Simulation summary

An In atom (bonded to 4 O; to 5 O without the defect; 2.46 Å from the defect) at an O vacancy (charge 0; the missing O was bonded to 1 In, 2 Ga and 1 Zn; nearest metals Zn at 1.7 Å, Ga at 1.8 Å, Ga at 1.9 Å, In at 2.5 Å and Zn at 3.7 Å) in low-density amorphous InGaZnO4 (5.24 g/cm³) was studied in HSE06 on r2SCAN geometries (remark: such values missed their lab check, which had only other elements; a learned potential made the glass), where its C_Q(¹¹⁵In) equals 304 MHz.

Within HSE06, a Bi(Si) center in α-quartz silica (ground-state configuration in each charge state) (remark: not checked against measurements) is found to have a relaxation volume in charge state 0 of 21.4 Å³.